{"compound": "cubic titanium vanadium cobalt nitride TiVCo6N2", "space_group": "Fm-3m", "method": "MACE-MPA-0 (machine-learned potential)", "volume [Å³/atom]": 10}
{"compound": "monoclinic SiC3O8", "space_group": "C2", "method": "DFT-PBEsol", "volume [Å³/atom]": 9}